First-principles data

r²SCAN gives a-SiOₓ with x = 1.75 and one extra In atom (charge +1, mean over cells) (remark: the glass is a bond-switching model) a net spin moment (at the transition state of migration) of 0.0 μB, a distance from In to its nearest atom (at the transition state of migration) of 2.52 Å and a strain energy of the glass (at the transition state of migration) of 0.56 eV.
ωB97M-V/SMD//B3LYP-D4 gives H3PO4-induced Si–N bond breaking in water at the Si(OH)-NH vertex of a Si4(NH)6 cage that represents silicon nitride and carries H at its remaining vertices (3 further explicit waters, etchant at 1 mol/L, associative path) (remark: this method missed its lab check) an electronic energy of the first intermediate relative to the separated reactants (adduct) of -103.0 kJ/mol, an electronic energy of the second intermediate relative to the separated reactants (adduct) of -93.7 kJ/mol, an electronic energy of the second transition state relative to the separated reactants (H transfer) of -87.7 kJ/mol and an electronic energy of the third intermediate relative to the separated reactants (adduct) of -109.2 kJ/mol.
optB88-vdW//rev-vdW-DF2 predicts that SiFI2 adsorbed on Si/Ti-terminated Ti5Si3(0001) (remark: the same calculation in rev-vdW-DF2 missed its lab check; the program warned about an electronic state) has a formation energy (against HF(g), SiH4(g), HI(g) and H2(g)) of -5.43 eV.
r²SCAN predicts that a Zn atom (bonded to 4 O; 3.11 Å from the defect) at interstitial H (charge +1; as a hydroxyl; nearest metals Zn at 2.3 Å, Ga at 2.4 Å, Zn at 2.5 Å, Ga at 2.6 Å and Zn at 3.1 Å) in amorphous In-Ga-Zn oxide (In:Ga:Zn = 1:1:4) (remark: such values missed their lab check; a learned potential made the glass; includes a lasting rearrangement of the glass; the sign means little, as η is near 1) has a quadrupole coupling C_Q of ⁶⁷Zn of 6.3 MHz and a field-gradient asymmetry η of 0.94.
RPBE//rev-vdW-DF2 predicts that SiH2Cl* dissociation into SiHCl* + H* on ScSi(010) (Sc/Si termination, c < a < b setting) (remark: not checked against measurements; a pose with a barely broken bond is lower) has a reaction energy (each species adsorbed separately) of -0.10 eV.
r²SCAN on r²SCAN+rVV10 geometries gives an O atom (bonded to C and Hf; one of 3 alike) of intact adsorbed Hf(OEt)4 on amorphous Al2O3 with 7.2 OH per nm² (coverage 0.45 per nm²) (remark: one small patch, and a learned potential made the glass; the surface is metastable, as it has a lower form; a bond of the surface opens) a Bader charge of O (ground state) of -1.22 e, a Bader charge of O (with the core hole, counting its charge) of -0.71 e, an adsorbate's gain of Bader electrons with the core hole (which overstates the charge transfer) of 0.11 and a range of the initial-state O 1s shifts over the like atoms (highest less lowest) of 0.33 eV.
r²SCAN+rVV10 predicts that the (101) surface of rutile (P42/mnm) GeO2 (with water at a chemical potential of -1.5 eV from a free molecule's energy at 0 K, lowest termination found) (remark: this method missed its lab check) has a surface energy of 1.75 J/m².
rev-vdW-DF2 gives the reaction Ru(chd)(CO)3* → Ru(chd)(CO)2* + CO* on Ru(10-15) (chd: 1,3-cyclohexadiene) (remark: the barrier may be far too high, as the path may not begin at the reactant's lowest pose; it probably has a faster way to split) a zero-point correction to the forward barrier of 0.02 eV.
r²SCAN+rVV10//rev-vdW-DF2 predicts that the reaction MoH* → Mo* + H* on Mo/Si-terminated tetragonal MoSi2(110) (remark: this method puts whole depositions too far uphill) has a reaction energy (each species adsorbed separately) of 0.41 eV.
HSE06+D3(BJ) predicts that an O vacancy decorated with 2 H atoms in the interfacial region of amorphous Al2O3 on monolayer WSe2 (1.7 Å into the amorphous Al2O3 from interface 1) (remark: one site in one model; this method missed its lab check) has an isotropic Al-27 hyperfine coupling of the atom with the most spin (charge state +1) of 993.9 MHz.
LAK on r²SCAN geometries predicts that a Ga atom (bonded to 4 O; 3.81 Å from the defect) at an O vacancy with one H 3.1 Å away (charge -1; as H on metal; the missing O was bonded to 3 Ga; the metals nearest to the vacant site are Ga at 1.6 Å, Ga at 2.3 Å, Ga at 2.6 Å, Ga at 3.0 Å and Zn at 3.2 Å) in non-crystalline In–Ga–Zn oxide with [In]:[Ga]:[Zn] = 1:4:1 (remark: such values missed their lab check; a learned potential made the glass; it may ionize in a larger cell; metals trap two of the electrons, and in HSE06 such forms are almost never as stable as charge +1; includes a lasting rearrangement of the glass) has a quadrupole coupling C_Q of ⁷¹Ga of 36.0 MHz.
rev-vdW-DF2 predicts that Cu(CH3C(O)CHC(CH2)O)(P(CH3)3) adsorbed on Al/Cu-terminated η2-CuAl(001) (axes b < c < a) (remark: a bond is so stretched that an adsorbate may be little more than its pieces) has a shortest bond from adsorbate Cu to surface Al of 2.44 Å, a shortest bond from adsorbate Cu to surface Cu of 2.48 Å, a shortest bond from adsorbate C to surface Al of 2.15 Å, a shortest bond from adsorbate O to surface Al of 1.82 Å, a longest C-C bond length within the adsorbate of 1.50 Å and a longest C-O bond length within the adsorbate of 1.33 Å.